GW (G0W0@HSE06) run on TeSeO6 [R-3, No. 148], +2.4% [0001] uniaxial strain, lateral dimensions fixed finished: computed smallest direct gap = 2.979 eV